DFT results

crystal & symmetry & case & method & remark & result \\
\hline
Ba2SiO4 & Fddd, orthorhombic & in the unit cell of Sr2SiO4 & HSE06 & - & calculated direct gap Eg,dir 6.094 eV \\
ordered GaAs0.8Sb0.2 & I-4, tetragonal & - & MS0 & - & calculated direct gap Eg,dir 0.613 eV \\
Ca4As2BrI & R-3m, rhombohedral & - & LAK & - & calculated direct gap Eg,dir 2.308 eV \\
Mg3Zn2STe4 & Cm, monoclinic & - & HSE06 & - & calculated direct gap Eg,dir 2.606 eV; hole effective mass (harmonic mean over directions) 0.396 mₑ \\
CdZn3Se3Te & Cm, monoclinic & under uniaxial strain of -1.5% in the [001] direction & HSE06 & - & calculated direct gap Eg,dir 1.348 eV; strain energy 1.088 meV/atom; uniaxial stress σ (positive in tension) -0.892 GPa \\
CaY2SnO6 & R3, rhombohedral & - & HSE06 & - & calculated direct gap Eg,dir 5.479 eV \\
K6OTe2 & P-3m1, trigonal & - & r²SCAN & - & calculated direct gap Eg,dir 2.015 eV \\
CsRb2NaF4 & Imm2, orthorhombic & - & HSE06 & - & calculated direct gap Eg,dir 6.880 eV \\
orthorhombic KCN & Pmmn, orthorhombic & - & AK13 & - & calculated direct gap Eg,dir 6.798 eV \\
CuHg2AlS4 & I-42m & on the lattice of CuHg2AlSe4 & HSE06 & - & calculated direct gap Eg,dir 1.058 eV \\
K2RbYI6 & R3, rhombohedral & - & DD-RSH-CAM & - & calculated direct gap Eg,dir 6.338 eV \\
Ag3VTe4 & P-43m, cubic & ε_biax = +2% in the (110) plane, all other strains zero & HISS & - & calculated direct gap Eg,dir 1.599 eV; strain energy 3.340 meV/atom; average in-plane stress (σxx + σyy)/2 (tensile > 0) 0.745 GPa \\
Cd6HfO8 & Fm-3m, cubic & in the unit cell of Ca6HfO8 & HSE06 & - & calculated direct gap Eg,dir 1.410 eV \\
ScGaAl2N4 & Pmm2, orthorhombic & - & DD-r2SCANH & - & calculated direct gap Eg,dir 4.439 eV \\
BaAlGaSe4 & Ama2, orthorhombic & under uniaxial strain of -1.5% in the [001] direction & PBEsol & - & calculated direct gap Eg,dir 2.416 eV \\
Ag4S3O3 & P1, triclinic & (100) in-plane biaxial strain of -1% & GW (G₀W₀@HSE06) & doubtful & calculated direct gap Eg,dir 1.055 eV \\